First-principles data

Calculations on a zero-bias junction of FE HfO2(001) (Pca2_1) with V-terminated VN(111) on both sides (8 cation planes thick, rock-salt VN strained to fit the film, abrupt single-domain model, polarization counted from cubic fluorite, at the interface that the polarization points away from) with r2SCAN+rVV10 (remark: not checked against measurements) yield a 2D density of O(film)···V(electrode) close contacts of 22.9 per nm², a smallest interatomic separation between film-side O and electrode-side V of 2.00 angstrom, a mean contact distance between the film's oxygen and the electrode's vanadium atoms of 2.17 angstrom, a 2D density of Hf(film)···V(electrode) close contacts of 25.5 per nm², a smallest interatomic separation between film-side Hf and electrode-side V of 2.84 angstrom and a mean contact distance between the film's hafnium and the electrode's vanadium atoms of 3.39 angstrom.